First-principles data

[r2SCAN+rVV10] β-Si3N4(0001) with 6.0 Cl and 6.0 NH per nm², reaction MoCl5 → MoCl4(Cl)* + Cl* (in which the surface's Si-Cl bond parts, with what it took from the surface in brackets), 1.50 nm² cell: r(Cl–Si) for the bond formed, product structure = 2.07 angstrom